DFT results

Task: estimate the rev-vdW-DF2 result for the reaction Al(N(CH3)2)3* → Al(N(CH3)2)2* + N(CH3)2* on Al-terminated θ-CuAl2(001) precovered with 1.1 iPr-amd per nm² (1.83 nm² cell, iPr-amd: N,N'-diisopropylacetamidinate) (remark: this method missed its lab check on clean surfaces' barriers).
Answer: energy of the transition state relative to the gas-phase reactant -1.53 eV and energy of the transition state less that on the clean surface, both relative to the gas 0.29 eV

Task: estimate the RPBE//rev-vdW-DF2 result for Rh(CH2CHCH2)(CO)2* → Rh(CH2CHCH)(CO)2* + H* on Rh(111) already carrying 7.9 × 10¹⁴ O adatoms/cm² (1.01 nm² cell) (remark: the barrier may be too high, as the path starts above the reactants' lowest state; the layer rearranges into a higher form than its reference, and a lower one may exist; the search may have missed a lower arrangement of the layer).
Answer: energy of the transition state relative to the gas-phase reactant 1.72 eV and energy of the transition state less that on the clean surface, both relative to the gas 2.14 eV

Task: estimate the rev-vdW-DF2 result for cleavage of SiHCl3* into SiHCl2* + Cl* on a NiSi2(111) slab terminated by Si and pre-covered by 7.8 CO per nm² (1.15 nm² cell) (remark: this method missed its lab check on clean surfaces' barriers; the layer has a lower arrangement that the search missed; the surface itself rearranges; counts from the reactant's rearranged layer; the top may be too high, as its layer is in a higher form than the reactant's; the layer is metastable; the barrier may be too low, as DFT didn't follow the whole path).
Answer: energy of the transition state relative to the gas-phase reactant 1.73 eV

Task: estimate the r²SCAN+rVV10//rev-vdW-DF2 result for the reaction Ru(cymene)(chd)* → Ru(cyclo[C(CH(CH2)(CH3))CHCHC(CH3)CHCH])(chd)* + H* on Ru(10-15) precovered with 0.6 cymene per nm² (1.69 nm² cell, chd: 1,3-cyclohexadiene, cymene: p-cymene) (remark: the same calculation in rev-vdW-DF2 missed its lab check on clean surfaces' barriers; the search may have missed a lower arrangement of the layer).
Answer: energy of the transition state relative to the gas-phase reactant -5.21 eV and energy of the transition state less that on the clean surface, both relative to the gas 0.53 eV

Q: What does rev-vdW-DF2 give for HCOOH* → HCOO* + H* on Mo(321) already carrying 5.4 × 10¹⁴ I adatoms/cm² (1.11 nm² cell) (remark: this method missed its lab check on clean surfaces' barriers; any barrier to entering the layer is left out)?
A: The energy of the transition state relative to the gas-phase reactant is -0.21 eV.

Q: What does r²SCAN+rVV10//rev-vdW-DF2 give for the reaction Ni(CH2CHCH2)2* → Ni(CH2CHCH2)* + CH2CHCH2* on Ni/Si-terminated NiSi(111) precovered with 7.8 Ni per nm² (1.16 nm² cell) (remark: the same calculation in rev-vdW-DF2 missed its lab check on clean surfaces' barriers; the barrier may be far too high, as the path may not begin at the reactant's lowest pose)?
A: The energy of the transition state relative to the gas-phase reactant is -4.02 eV.

Q: What does rev-vdW-DF2 give for the reaction TiCpCl3* → Ti(cyclo[CCHCHCHCH])Cl3* + H* on Al-terminated Al3Ti(110) precovered with 7.1 CH3 per nm² (1.4 nm² cell) (remark: this method missed its lab check on clean surfaces' barriers; the layer has a lower arrangement that the search missed; the search may have missed a lower arrangement of the layer; the layer is metastable)?
A: The energy of the transition state relative to the gas-phase reactant is 1.65 eV.

Q: What does optB88-vdW//rev-vdW-DF2 give for the surface reaction H2O2(ads) → 2 OH(ads) on Ir(111) with CH2CHCH2 preadsorbed at a coverage of 2.9 nm⁻² (1.03 nm² cell) (remark: the same calculation in rev-vdW-DF2 missed its lab check on clean surfaces' barriers; any barrier to entering the layer is left out)?
A: The energy of the transition state relative to the gas-phase reactant is -0.52 eV.

Q: What does rev-vdW-DF2 give for SiH3N(CH3)2* dissociation to SiH2N(CH3)2* + H* over F-precovered (13.2 nm⁻²), Si-terminated C54-TiSi2(111) (1.36 nm² cell) (remark: this method missed its lab check on clean surfaces' barriers; the layer has a lower arrangement that the search missed; the barrier may be too high, as the path starts above the reactants' lowest state; the surface itself rearranges; counts from the reactant's rearranged layer; the top may be too high, as its layer is in a higher form than the reactant's; the search may have missed a lower arrangement of the layer; may include a further rebuilding of the surface; the layer is metastable; any barrier to entering the layer is left out)?
A: The energy of the transition state relative to the gas-phase reactant is -0.37 eV.

Q: What does r²SCAN+rVV10//rev-vdW-DF2 give for the reaction TiF4* → TiF3* + F* on Al-terminated γ-TiAl(110) precovered with 8.8 CH3 per nm² (1.37 nm² cell) (remark: the same calculation in rev-vdW-DF2 missed its lab check on clean surfaces' barriers; the layer has a lower arrangement that the search missed; the barrier may be too high, as the path starts above the reactants' lowest state; the surface itself rearranges; the layer rearranges into a higher form than its reference, and a lower one may exist; the search may have missed a lower arrangement of the layer; may include a further rebuilding of the surface; the layer is metastable; any barrier to entering the layer is left out; the slab's lower magnetic state isn't used)?
A: The energy of the transition state relative to the gas-phase reactant is -1.11 eV.

Q: What does RPBE//rev-vdW-DF2 give for the reaction Ni(CH2CHCH2)(Cp)* → Ni(CH2CHCH2)* + (Cp)* on Al/Ni-terminated NiAl(110) precovered with 2.1 CH3CH(CH2)CH3 per nm² (0.94 nm² cell) (remark: DFT didn't follow the whole path)?
A: The energy of the transition state relative to the gas-phase reactant is 2.00 eV.

Q: What does RPBE//rev-vdW-DF2 give for the dissociation of SiBr3Cl* into SiBr3* and Cl* on the Si-terminated HfSi(210) surface (lattice parameters b < c < a) (remark: the path may rise further; only an estimate, as no saddle converged; further bonds break past the saddle)?
A: The energy of the transition state relative to the gas-phase reactant is 0.15 eV.